Computed values

1. Cs2AgInCl4F2 (I4/mmm): PET-MAD-S 1.6 (machine-learned potential) ω_max(Γ) of the simulation cell 459.1 1/cm
2. Ag5CuSn2 (Pm), point defect Au_Ag (site 1 of 5), on 1 of 20 sublattice sites: DFT-r2SCAN density of states within about 0.4 eV of the Fermi energy 0.255 states/eV per atom